CoFe₄ (No. 12) by MS-B86bl => density of states within about 0.4 eV of the Fermi level 0.995 states/eV per atom, spin polarisation near the Fermi level 11.88 %, largest spin moment on one atom 1.588 μB
In₃GaN₂SbP (No. 8) by PET-OMAD-S (machine-learned potential) => energy of formation 0.06 eV/atom
La₆As₂PSb₃ (No. 12) by HSE06 => volume 31.7 Å³/atom
Ta₄SnC₂As (No. 187) by SCAN => energy of formation -0.48 eV/atom
Sr₂AuAs (No. 225) by PBEsol (remark: without LO-TO splitting) => top optical phonon 128 cm-1
rock salt indium(II) selenide, +2% uniaxial strain along [001] by rev-vdW-DF2 (remark: without LO-TO splitting) => top optical phonon 105 cm-1; vs experiment: unstrained InSe (γ (3R), R3m): highest zone-centre phonon 225 cm⁻¹ (single crystal, A1 nonpolar mode, Raman scattering)
Ta₂Pd (No. 140) by r²SCAN+rVV10 => volume 17.1 Å³/atom
VSe (P63/mmc) by r2SCAN (remark: not the ground state) => lowest optical phonon at the zone centre (negative if imaginary) 149.6 cm⁻¹
BeInAlSe₂S₂ (No. 5) by MACE-MPA-0 (machine-learned potential) => bulk modulus 47 GPa
ordered Cd₀.₄Zn₀.₆Se (No. 160) by HSE06 => calculated smallest direct gap 1.736 eV
alpha-tungstia (No. 129), -3.6% biaxial strain in the (100) plane, other dimensions held by MS-PBEl => calculated band gap 0.72 eV; vs experiment: unstrained WO3 (phase not stated): band gap 2.8 eV (orthorhombic)
CsBiF₄ (No. 123) by HSE06 => volume 19.0 Å³/atom